## Ga4 S1 Se2 Te1 in P3m1, #156
PBE+D3(BJ) results
average electron effective mass: 0.11 m₀

## Al1 Ga1 O6 Sc2 in P-6m2, #187, under biaxial strain of -3.6% in the (0001) plane, other dimensions fixed
r2SCAN meta-GGA results
average electron effective mass: 0.64 m₀

## Al2 Ga1 In5 N8 in Cm, #8, ε_biax = -1.2% in the (001) plane
DFT (PBEsol) results
average electron effective mass: 0.10 m₀

## Mg5Zn2O7 in C2/m, -1.5% biaxial strain in the (100) plane
DFT (PBEsol) results
average electron effective mass: 0.29 m₀

## Cd1 Pb1 S1 Se1 in Pmm2, #25
DFT (PBE) results
remark: doubtful
average electron effective mass: 0.45 m₀

## Mg3 O5 Zn2 in R-3m, #166, at a pressure of 4 GPa
DFT (PBE) results
average electron effective mass: 0.32 m₀

## h-BN in P63/mmc, #194, ε_biax = -3% in the (0001) plane
GFN1-xTB (tight binding) results
average electron effective mass: 0.70 m₀

## Ge2 Mg1 O6 Zn1 in R3, #146
mBJ results
average electron effective mass: 0.38 m₀